DFT results

an ordered In0.5Al0.5As(11-20) slab [P3m1] (16.6-Å-thick slab) was studied in HLE16, where its ionization potential (IP) equals 6.19 eV. Within r²SCAN, In2Bi2SSeTe4 [Cm] (remark: doubtful: it includes the strain energy of another functional's geometry) is found to have an E_f of -0.36 eV/atom. A neutral Sn interstitial in BaCuSn [P63/mmc] (24-atom cell) was studied in r2SCAN+SOC (remark: doubtful: a label or description may not fit the structure that was computed), where its density of electronic states g(E) within roughly 0.4 eV on either side of the Fermi level equals 0.510 states/eV per atom. Cs4PdPtTe4 [C2/m] was studied in r²SCAN, where its volume per atom equals 39.0 A^3/atom.